Simulation summary

1. substitutional zinc (Zn_Hf) near the interface in an amorphous HfO2-on-InGaZn4O7 stack, both layers amorphous, within a-HfO2, 1.0 Å beyond interface 2, first shell of 7 O: DFT-HSE06 (remark: one site in one model; this method missed its lab check) isotropic HFCC (17O) of the atom with the largest spin population, charge state +1 -49.7 MHz